Calculated properties

Task: estimate the r2SCAN+rVV10 result for KTlTcCl6 (P-31c).
Answer: volume 29.8 Å³ per atom